Calculated properties

Within transition-state theory on optB88-vdW//r²SCAN+rVV10, tetrakis(dimethylamido)hafnium adsorbed on a full inhibitor layer of butylamine (bound by BuNH2 → C4H11N*; 1.7 per nm²), less one molecule per cell, on amorphous Si₃N₄ film surface with NH₂ and NH site densities of 4.3 and 4.3 nm⁻², respectively (at a gas pressure of 10 Pa, in a 1.16 nm² simulation cell) (remark: not checked against measurements; one patch of a glass that a learned potential made; the slab has a lower form; with estimated vibrations) is found to have a log10 of the equilibrium fractional coverage by the intact molecule, ignoring reactions (250 °C) of -4.3.

Bis(ethylcyclopentadienyl)ruthenium adsorbed on a full inhibitor layer of hexamethyldisilazane (bound by SiMe3(NHSiMe3) + H* → SiC3H9* + SiC3H11N; 0.7 per nm²) on amorphous SiO₂ with a methylated surface, used as a model of SiOCH, having 2.8 Si-CH₃ and 1.4 OH per square nanometer (at a gas pressure of 10 Pa, in a 1.45 nm² simulation cell) was studied in transition-state theory on optB88-vdW//r²SCAN+rVV10 (remark: not checked against measurements; one patch of a glass that a learned potential made; the slab may have a lower form; with estimated vibrations), where its log10 of the equilibrium fractional coverage by the intact molecule, ignoring reactions (250 °C) equals -5.9.